First-principles data

crystal & method & remark & activation energy from the adsorbed reactant [eV] \\
\hline
dissociation step *CH$_3$C(C)CCH → *CH$_3$CC + *CHC on the (0001) facet of Ru & r2SCAN+rVV10//rev-vdW-DF2 & the same calculation in rev-vdW-DF2 missed its lab check & 1.25 \\
surface reaction MoO(CH$_3$)Cl$_2$_ads → Mo(CH$_3$)Cl$_2$_ads + O_ads on single-crystal Mo(110) & rev-vdW-DF2 & this method missed its lab check; a bond is so stretched that an adsorbate may be little more than its pieces; an earlier saddle may be higher; further bonds break past the saddle & 0.14 \\